Computed values

Compound	Case	Method	Remark	Isotropic ¹¹⁹Sn hyperfine coupling constant A_iso [MHz]	Axial component b of the tin-119 hyperfine tensor (A∥ = A_iso + 2b) [MHz]
tetragonal rutile stannic oxide	Cd substitutional on Sn (Cd_Sn), charge +1, spin 3/2, about C1 symmetry, nucleus: Sn with 6 O at 2.05 to 2.07 Å, 3.77 Å from the atom with the most spin, mean of 2 alike	DD-PBE0 on HSE06 geometries	the isotropic part lacks core polarization	48.0	-1.08